{"compound": "monoclinic WCr3B4", "space_group": "Pc", "method": "r2SCAN", "density [g/cm³]": 9.009, "mean distance to the nearest neighbour [Å]": 1.990, "lattice constant a [Å]": 4.200, "lattice constant b [Å]": 4.200, "lattice constant c [Å]": 8.278, "β of the conventional cell [°]": 104.7}
{"compound": "orthorhombic ordered Cs0.25Rb0.75F2", "space_group": "Immm", "method": "r2SCAN", "density [g/cm³]": 3.874, "mean distance to the nearest neighbour [Å]": 2.214, "lattice constant a [Å]": 5.637, "lattice constant b [Å]": 7.326, "lattice constant c [Å]": 11.23, "mean distance from Cs to its 2 nearest neighbours [Å]": 2.663}
{"compound": "orthorhombic Ni6Au5Mn", "space_group": "Pmm2", "method": "PBEsol", "density [g/cm³]": 14.24, "mean distance to the nearest neighbour [Å]": 2.543, "lattice constant a [Å]": 2.737, "lattice constant b [Å]": 4.331, "lattice constant c [Å]": 13.69, "mean distance from Au to its 12 nearest neighbours [Å]": 2.727}
{"compound": "orthorhombic VHfO4", "space_group": "Pmc21", "method": "r2SCAN", "density [g/cm³]": 4.554, "mean distance to the nearest neighbour [Å]": 1.853, "lattice constant a [Å]": 3.855, "lattice constant b [Å]": 9.109, "lattice constant c [Å]": 6.093, "mean distance from Hf to its 5 nearest neighbours [Å]": 2.003}
{"compound": "monoclinic ordered AgAl0.75In0.25Se2", "space_group": "C2", "method": "HSE06", "density [g/cm³]": 5.109, "mean distance to the nearest neighbour [Å]": 2.475, "lattice constant a [Å]": 8.553, "lattice constant b [Å]": 11.19, "lattice constant c [Å]": 8.556, "β of the conventional cell [°]": 90.00}
{"compound": "orthorhombic FeCdCs4F8", "space_group": "Cmmm", "method": "HSE06", "density [g/cm³]": 4.868, "mean distance to the nearest neighbour [Å]": 2.392, "lattice constant a [Å]": 6.292, "lattice constant b [Å]": 14.68, "lattice constant c [Å]": 6.293, "mean distance from Cd to its 6 nearest neighbours [Å]": 2.253}
{"compound": "orthorhombic Bi8Mg4EuSr3", "space_group": "Amm2", "method": "PBEsol", "density [g/cm³]": 7.478, "mean distance to the nearest neighbour [Å]": 3.157, "lattice constant a [Å]": 6.494, "lattice constant b [Å]": 6.494, "lattice constant c [Å]": 23.00, "mean distance from Eu to its 12 nearest neighbours [Å]": 3.587}
{"compound": "monoclinic Hg4ZnMgSe6", "space_group": "Cm", "method": "PBEsol", "density [g/cm³]": 6.926, "mean distance to the nearest neighbour [Å]": 2.546, "lattice constant a [Å]": 7.371, "lattice constant b [Å]": 12.76, "lattice constant c [Å]": 7.373, "β of the conventional cell [°]": 109.2}
{"compound": "Zn4HfSn3O12", "space_group": "P-1", "method": "r2SCAN", "density [g/cm³]": 7.392, "mean distance to the nearest neighbour [Å]": 2.019, "lattice constant a [Å]": 5.305, "lattice constant b [Å]": 5.349, "lattice constant c [Å]": 7.821, "mean distance from Hf to its 6 nearest neighbours [Å]": 2.077}
{"compound": "Cs2RuF2I4", "space_group": "I4/mmm", "method": "HSE06", "density [g/cm³]": 4.067, "mean distance to the nearest neighbour [Å]": 2.722, "lattice constant a [Å]": 8.296, "lattice constant c [Å]": 10.83, "mean distance from I to its nearest neighbour [Å]": 2.720}
{"compound": "tetragonal CoZr2", "space_group": "I4/mcm", "method": "r2SCAN", "density [g/cm³]": 7.273, "mean distance to the nearest neighbour [Å]": 2.708, "lattice constant a [Å]": 6.295, "lattice constant c [Å]": 5.563, "mean distance from Zr to its 15 nearest neighbours [Å]": 3.164, "measured": "a = 6.367, c = 5.513 Å (CuAl2 type)"}
{"compound": "In9GaSnPb", "space_group": "Pmm2", "method": "PBEsol", "density [g/cm³]": 7.739, "mean distance to the nearest neighbour [Å]": 3.164, "lattice constant a [Å]": 4.784, "lattice constant b [Å]": 5.041, "lattice constant c [Å]": 12.71, "mean distance from Sn to its 12 nearest neighbours [Å]": 3.331}
{"compound": "Bi8Se5S", "space_group": "C2/m", "method": "rev-vdW-DF2", "density [g/cm³]": 8.222, "mean distance to the nearest neighbour [Å]": 2.964, "lattice constant a [Å]": 26.83, "lattice constant b [Å]": 4.287, "lattice constant c [Å]": 7.401, "β of the conventional cell [°]": 95.15}
{"compound": "monoclinic TaZr2S5Te", "space_group": "Cm", "method": "r2SCAN+D3(BJ)", "density [g/cm³]": 5.170, "mean distance to the nearest neighbour [Å]": 2.540, "lattice constant a [Å]": 18.76, "lattice constant b [Å]": 3.588, "lattice constant c [Å]": 6.215, "β of the conventional cell [°]": 90.21}
{"compound": "Y7LuC3N", "space_group": "R3m", "method": "r2SCAN", "density [g/cm³]": 5.285, "mean distance to the nearest neighbour [Å]": 2.446, "lattice constant a [Å]": 7.149, "lattice constant c [Å]": 18.05, "mean distance from Y to its 3 nearest neighbours [Å]": 2.470, "mean distance from Lu to its 3 nearest neighbours [Å]": 2.417}
{"compound": "orthorhombic Ti2Nb3ZrGe4", "space_group": "Amm2", "method": "r2SCAN", "density [g/cm³]": 7.446, "mean distance to the nearest neighbour [Å]": 2.606, "lattice constant a [Å]": 3.617, "lattice constant b [Å]": 9.624, "lattice constant c [Å]": 9.690, "mean distance from Zr to its 6 nearest neighbours [Å]": 2.743}
{"compound": "trigonal Pb2AlLa", "space_group": "P-3m1", "method": "PBEsol", "density [g/cm³]": 8.239, "mean distance to the nearest neighbour [Å]": 2.998, "lattice constant a [Å]": 4.972, "lattice constant c [Å]": 10.92, "mean distance from Pb to its 3 nearest neighbours [Å]": 2.918}
{"compound": "Fr6H2BrF3", "space_group": "Cm", "method": "HSE06", "density [g/cm³]": 5.764, "mean distance to the nearest neighbour [Å]": 3.122, "lattice constant a [Å]": 24.20, "lattice constant b [Å]": 4.570, "lattice constant c [Å]": 8.070, "β of the conventional cell [°]": 107.6}
{"compound": "Co3Rh2NiAl6", "space_group": "Immm", "method": "PBEsol", "density [g/cm³]": 6.939, "mean distance to the nearest neighbour [Å]": 2.479, "lattice constant a [Å]": 4.091, "lattice constant b [Å]": 5.747, "lattice constant c [Å]": 12.28, "mean distance from Rh to its 8 nearest neighbours [Å]": 2.516}
{"compound": "In2Te2S3", "space_group": "C2/m", "method": "HSE06+D3", "density [g/cm³]": 4.722, "mean distance to the nearest neighbour [Å]": 2.595, "lattice constant a [Å]": 13.30, "lattice constant b [Å]": 3.891, "lattice constant c [Å]": 9.537, "β of the conventional cell [°]": 124.1}
{"compound": "tetragonal AlCd2AgS4", "space_group": "I-42m", "method": "PBEsol", "density [g/cm³]": 4.465, "mean distance to the nearest neighbour [Å]": 2.361, "lattice constant a [Å]": 5.736, "lattice constant c [Å]": 11.03, "mean distance from Cd to its 4 nearest neighbours [Å]": 2.520}
{"compound": "BaCaRh4In2", "space_group": "P2/m", "method": "r2SCAN", "density [g/cm³]": 6.947, "mean distance to the nearest neighbour [Å]": 2.718, "mean distance from Ba to its 2 nearest neighbours [Å]": 2.956, "mean distance from Ca to its 2 nearest neighbours [Å]": 2.741}
{"compound": "Zr3N", "space_group": "P-31c", "method": "r2SCAN", "density [g/cm³]": 6.485, "mean distance to the nearest neighbour [Å]": 2.266, "lattice constant a [Å]": 5.729, "lattice constant c [Å]": 10.37, "mean distance from N to its 6 nearest neighbours [Å]": 2.266}
{"compound": "Hg8SeS3Te4", "space_group": "C2", "method": "r2SCAN", "density [g/cm³]": 7.658, "mean distance to the nearest neighbour [Å]": 2.656, "lattice constant a [Å]": 8.904, "lattice constant b [Å]": 12.53, "lattice constant c [Å]": 8.904, "β of the conventional cell [°]": 90.01}
{"compound": "monoclinic VCu2Se3S", "space_group": "Cm", "method": "r2SCAN+D3(BJ)", "density [g/cm³]": 4.790, "mean distance to the nearest neighbour [Å]": 2.245, "lattice constant a [Å]": 7.795, "lattice constant b [Å]": 7.668, "lattice constant c [Å]": 5.188, "β of the conventional cell [°]": 92.03}
{"compound": "monoclinic Al4Co6Rh3Ag3", "space_group": "Cm", "method": "PBEsol", "density [g/cm³]": 8.740, "mean distance to the nearest neighbour [Å]": 2.458, "lattice constant a [Å]": 10.29, "lattice constant b [Å]": 7.747, "lattice constant c [Å]": 6.984, "β of the conventional cell [°]": 131.7}
{"compound": "Ta10CoIr", "space_group": "C2/m", "method": "r2SCAN", "density [g/cm³]": 16.71, "mean distance to the nearest neighbour [Å]": 2.768, "lattice constant a [Å]": 9.098, "lattice constant b [Å]": 9.082, "lattice constant c [Å]": 5.451, "β of the conventional cell [°]": 114.6}
{"compound": "BiSb3TeS5", "space_group": "Pm", "method": "PBEsol", "density [g/cm³]": 5.560, "mean distance to the nearest neighbour [Å]": 2.627, "lattice constant a [Å]": 11.51, "lattice constant b [Å]": 3.926, "lattice constant c [Å]": 11.85, "β of the conventional cell [°]": 105.9}
{"compound": "YbPd3Pt2", "space_group": "Cmmm", "method": "r2SCAN", "density [g/cm³]": 13.79, "mean distance to the nearest neighbour [Å]": 2.711, "lattice constant a [Å]": 5.278, "lattice constant b [Å]": 9.108, "lattice constant c [Å]": 4.421, "mean distance from Pt to its 6 nearest neighbours [Å]": 2.650}
{"compound": "orthorhombic SnIn7Cd", "space_group": "Fmm2", "method": "PBEsol", "density [g/cm³]": 7.654, "mean distance to the nearest neighbour [Å]": 3.159, "lattice constant a [Å]": 4.425, "lattice constant b [Å]": 13.63, "lattice constant c [Å]": 14.88, "mean distance from In to its 12 nearest neighbours [Å]": 3.290}
{"compound": "tetragonal Cr2LaSiGeC", "space_group": "P4mm", "method": "PBEsol", "density [g/cm³]": 6.816, "mean distance to the nearest neighbour [Å]": 2.270, "mean distance from Si to its 14 nearest neighbours [Å]": 2.869, "mean distance from Ge to its 14 nearest neighbours [Å]": 2.893}
{"compound": "monoclinic Co2BaO3", "space_group": "P2/m", "method": "r2SCAN", "density [g/cm³]": 5.707, "mean distance to the nearest neighbour [Å]": 1.987, "mean distance from Ba to its 8 nearest neighbours [Å]": 2.814}